bare monoclinic HfO2(001), etch step Br2(g) → Br (on 1 Hf and 1 O) + Br (on 2 Hf), with the surface's Hf-O formed, and Hf-O parted (Br2 breaking its Br-Br bond), 1.06 nm² cell
functional: r²SCAN+rVV10
remark: not checked against measurements; a higher saddle may lie on the way; the saddle covers only a later part of the step; the saddle covers only part of the step; the surface is metastable, as it has a lower form
E_a,rev: 0.49 eV